compound  symmetry  case  functional  result  measured
KMnO4  Pnma  -  r2SCAN+U  crystal density 2.79 g/cm3; energy relative to the most stable decomposition products 106 meV/atom  density = 2.7 g/cm³ (orthorhombic, 298 K)
monoclinic Ag₂Al₂SeTe₃  C2, No. 5  (110)-oriented surface  r2SCAN+rVV10  semilocal electron affinity χ = E_vac − E_C 3.86 eV; semilocal ionisation potential IP = E_vac − E_V 5.49 eV  -
tetragonal Ba₃S₅Sn  P4/ncc, No. 130  -  r2SCAN  heat of formation -1.83 eV per atom  -
CrB-type BNb  Cmcm, No. 63  (010)-oriented surface  r2SCAN  adsorption energy of the undissociated NH₃ molecule with the r²SCAN meta-GGA -1.16 eV  -
2H-CuInO₂  -  -  HSE06  theoretical minimum direct band gap 2.63 eV  -
rhombohedral BCs₃O₃  R-3c, No. 167  -  r2SCAN  volume 24.4 A^3/atom  -
rhombohedral O₃RaTi  R3m, No. 160  -  r2SCAN+rVV10  crystal density 7.83 g/cm3; cohesive energy (E_coh) 6.40 eV per atom  -
tetragonal Ag₂GaO₄  I4₁/amd, No. 141  (103)-oriented surface  r2SCAN  work function Φ 5.81 eV  -
cubic Ag₄Ga₃Sc₈Sn  Pm-3m, No. 221  (321)-oriented surface  r2SCAN  γ_surf 1.36 J m-2  -
CsGaSe₂-mC16  C2/c, No. 15  -  HSE06  theoretical minimum direct band gap 3.63 eV; theoretical electronic band gap E_g with SOC included 3.53 eV  -
orthorhombic Cu₆Ga₆Ti  Immm, No. 71  -  r2SCAN  volume 13.6 A^3/atom  -
orthorhombic Ac₃BO₆  Cmc2₁, No. 36  -  r2SCAN  volume 16.7 A^3/atom  -
Ag2MgSiSe4  I-4  -  r2SCAN  electronic dielectric permittivity ε_el (r2SCAN meta-GGA) 6.18  -
Cd3ZnP8  P21  neutral Cd vacancy  r2SCAN  change in total supercell magnetisation on introducing a vacancy 1.93 Bohr magnetons  -
orthorhombic Bi₂Mg₁₀Te₇  Imm2, No. 44  neutral Te monovacancy (V_{Te}), at the Te-rich extreme  r2SCAN+rVV10  formation energy E_f 3.87 eV  -
trigonal CMg₂V₂  P-3m1, No. 164  -  LDA  shear modulus 61 GPa; Young's modulus (Y) 139 GPa  -